Simulation summary

According to HISS, a magnesium substitutional on gallium paired with a beryllium substitutional on gallium in GaN (spin-polarized, total moment 0 μB at charge state 0 and 1 μB at charge state -1) (remark: one charge is never the lowest (negative U); the spin is unsure; one vibration describes it poorly; such values missed their lab check) has an effective phonon energy at charge 0, 0/-1 configuration coordinate of 58 meV and an effective phonon energy at charge -1, 0/-1 configuration coordinate of 57 meV.

At the HISS level, a missing arsenic atom paired with a silicon substitutional on arsenic in GaAs (spin-polarized, total moment 1 μB at charge state +1 and 0 μB at charge state 0) (remark: one charge is never the lowest (negative U); one vibration describes it poorly; such values missed their lab check) shows an effective phonon energy at charge +1, +1/0 configuration coordinate of 11 meV, a Huang–Rhys factor S for relaxation in charge state 0 from the geometry of charge state +1 of 54, an effective phonon energy at charge 0, +1/0 configuration coordinate of 11 meV and a PL band width W(0 K) for electron capture by the +1 state of 0.13 eV.

According to r2SCAN, a missing gallium atom paired with a magnesium substitutional on gallium in monoclinic Ga₂O₃ (Ga sites with 4 O ligands, mean bond length 1.84 Å, and 4 O ligands, mean bond length 1.84 Å, net spin moment 2 μB when the charge is +2 and 1 μB when it is +1) (remark: the same atoms are lower as another defect; one charge would lose its carrier to a band; such values missed their lab check) has an effective phonon energy at charge +2, +2/+1 configuration coordinate of 32 meV, a reorganization energy in charge state +1, from the optimized geometry of charge state +2 of 1.09 eV, a Huang–Rhys factor S for relaxation in charge state +1 from the geometry of charge state +2 of 24, an effective phonon energy at charge +1, +2/+1 configuration coordinate of 39 meV and a PL band width W(0 K) for electron capture by the +2 state of 0.51 eV.

At the r2SCAN level, a nitrogen interstitial defect in c-In₂O₃ (net magnetization 1 μB (q = +4), 0 μB (q = +3), metastable geometry for q = +3) (remark: the same atoms are lower as another defect; one charge would lose its carrier to a band; such values missed their lab check) shows an effective phonon energy at charge +4, +4/+3 configuration coordinate of 30 meV, a reorganization energy in charge state +3, from the optimized geometry of charge state +4 of 1.54 eV, a Huang–Rhys factor S for relaxation in charge state +3 from the geometry of charge state +4 of 37 and an effective phonon energy at charge +3, +4/+3 configuration coordinate of 38 meV.